We ran r2SCAN+rVV10//rev-vdW-DF2 on SiF3CH3 adsorbed on Si-terminated Mo3Si(110) (remark: the same calculation in rev-vdW-DF2 missed its lab check) and found that its adsorption energy (negative values indicate binding) is -0.38 eV and its E_f (vs. CH4(g), SiH4(g), HF(g), H2(g)) is -4.50 eV.